First-principles data

Calculations on a Mn substitutional on Ti in rutile titanium dioxide in P42/mnm, No. 136 (charge -1, spin 2, about D2h symmetry, nucleus: Mn with 6 O at 1.94 to 2.09 Å, part of the defect and with the most spin) with r2SCAN on HSE06 geometries (remark: not checked against measurements) yield a quadrupole coupling eQVzz/h of ⁵⁵Mn of -40.3 MHz.
With PBEsol ΔSCF on HSE06 geometries, we obtain for an N atom (bonded to 1 H at 1.01 Å and 2 Si at 1.72 to 1.73 Å; bonded to the added H; 0.4 Å into the amorphous Si3N4 from the interface) at interstitial H (charge 0; spin moment 1 μB; 0.3 Å into the Si from the interface) in a stack of Si(001)–Si3N4 interface (remark: atoms' shifts narrowly missed their lab check; one small model of the interface; the mean of any spin-split line; the H stays a proton, with its electrons on the stack's own atoms) a core-level N 1s binding-energy shift (relative to the same atom without the defect) of 0.21 eV.
Calculations on wurtzite ZnO with Ca on 25% of the cation sites ((0001) film at +1% biaxial strain, one quasi-random Zn36Ca12O48 cell) with r2SCAN+rVV10 yield a mean internal parameter u of 0.4016.
With RPBE//rev-vdW-DF2, we obtain for the reaction CH2OH* → HCHO* + H* on Si-terminated ZrSi2(021) (axes c < a < b) an activation barrier from the adsorbed reactant of 0.81 eV.
With HSE06 hybrid DFT, we obtain for N substituting for O, with H added, near the a-Al2O3/a-InGaZnO4 interface (2.7 Å into the amorphous Al2O3 from interface 1) (remark: one site in one model; includes a wider rearrangement of the stack; an unsure charge correction; the passivant doesn't stay bonded at the defect; its depth differs with its charge; not checked against measurements) a passivation reaction energy (negative if exothermic) exchanging atoms with H2 molecules (Fermi level at mid-gap of amorphous InGaZnO4) of -1.64 eV.
With r2SCAN ΔSCF on r2SCAN+rVV10 geometries, we obtain for a surface Zn atom (bonded to 3 O, and to N of the adsorbate; 1.1 Å below the adsorbate-free surface's top heavy atom) beside the adsorbed product of the step O-H* + Ga(NMe2)3 → O-Ga(NMe2)2* + HNMe2 on hydroxylated wurtzite ZnO(0001), with 5.6 bridging OH per nm² (coverage 0.92 per nm²) (remark: its lab check passed, but had no case like this; the slab has an unscreened polarization field; the slab's own field lowers the top's lines by roughly 0.2 eV against the substrate's; the product may have lower forms) an initial-state part of the Zn 2p3/2 shift (relative to the substrate's own line) of 0.20 eV.
With HSE06 ΔSCF on r2SCAN geometries, we obtain for a pair made of a Ca substitutional on Ga and a Si substitutional on Ga in monoclinic gallium oxide (charge 0, on the Ga site with 6 O at 1.94 to 2.07 Å and the Ga site with 4 O at 1.84 to 1.87 Å, atom: O with 1 Si at 1.61 Å, 1 Ga at 1.85 Å and 1 Ca at 2.23 Å, 1.6 Å from the defect) (remark: such values missed their lab check) a core-level O 1s binding-energy shift (relative to the same site in the perfect crystal) of 0.45 eV and a core-level O 1s binding-energy shift (relative to the mean over O's sites in the perfect crystal) of 0.58 eV.
With DFT (PBEsol), we obtain for an isolated W adatom on Ru(0001) whose top layer contains Mg at a fraction of 1/4 (remark: the same calculation in r2SCAN+rVV10 missed its lab check on metal adatoms; the added element's arrangement is assumed) an adsorption energy from the free atom (negative if bound) of -8.080 eV.
Calculations on the band of the rock of CH3 bonded to N (the lower in wavenumber of 2 such; 3 modes per cell) at the reacting site after the step O-H* + Hf(NEtMe)4 → O-Hf(NEtMe)3* + HNEtMe on OH-terminated amorphous SiO2 (4.1 OH nm⁻²) (1.5 nm² cell) with r2SCAN+rVV10 (remark: not checked against measurements; one small patch, and a learned potential made the glass; the product may have lower forms) yield an infrared intensity (per cell, field normal to the surface) of 2.5 km/mol.
Calculations on an In atom (bonded to 5 O; 3.55 Å from the defect) at interstitial H (charge -1; as H on metal; nearest metals Zn at 1.6 Å, Zn at 1.7 Å, In at 3.1 Å, In at 3.4 Å and Zn at 3.4 Å) in In-Ga-Zn oxide (amorphous, 5:1:6 metal atomic ratio) with HSE06 on r2SCAN geometries (remark: such values missed their lab check, which had only other elements; a learned potential made the glass; usually not the lowest form at this charge; includes a lasting rearrangement of the glass) yield a quadrupole coupling C_Q of ¹¹⁵In of -220 MHz.
Calculations on Sb on Si's site near the interface of SiO2 on Si0.75Ge0.25(001) strained to Si (1.7 Å into the amorphous SiO2 from interface 1, at a site bonded to 4 O) with HSE06 hybrid DFT (remark: one site in one model) yield a net spin moment (charge state 0) of 1 μB, a length of the Sb atom's shortest bond, to O (charge state 0) of 1.936 Å, an intrinsic atomic orbital (IAO) charge of the Sb atom (charge state 0) of 1.54 e and a largest Hirshfeld spin of one atom, on Si (charge state 0) of 0.39 μB.
With rev-vdW-DF2//r2SCAN+rVV10, we obtain for amorphous HfO2 with an initial OH density of 6.7 × 10¹⁴ cm⁻², after adsorbing 0.8 × 10¹⁴ HF cm⁻² (1.20 nm² cell) (remark: a rebuilt layer, which a real surface needn't reach; one patch of a glass that a learned potential made) a shift of the vacuum level from the unmodified surface (against the potential deep in the slab) of 0.10 eV.